Na2NiCl4 [I41/amd], +4.5% biaxial strain in the (001) plane / DFT (PBEsol) (remark: doubtful: the average over energy may be far from the value at the Fermi level itself, and can even change the other way) / N(E) within ~0.4 eV of E_F 0.482 states/eV per atom
CrMoN₂ [#8], +2.4% equibiaxial strain in (100) / DFT (PBE) (remark: doubtful: the cells may differ in a second way, such as a distortion that only some of them made, so their differences needn't come from the stated change) / N(E) within ~0.4 eV of E_F 0.558 states/eV per atom